{"formula": "L10 NiZn", "sg": "P4/mmm", "case": "+0.5% uniaxial strain along [110]", "measured": "unstrained NiZn (L1_0, P4/mmm): a = 2.76, c = 3.22 Å (small primitive tetragonal cell)", "xc": "PBE", "unit-cell parameter a [Å]": 2.723, "cell parameter along the c axis [Å]": 3.267, "volumetric mass density [g/cm3]": 8.504, "average nearest-neighbour interatomic distance [Å]": 2.522, "shortest Zn–neighbor distance in the first coordination shell [Å]": 2.522, "longest Zn bond length in the first coordination shell [Å]": 2.723}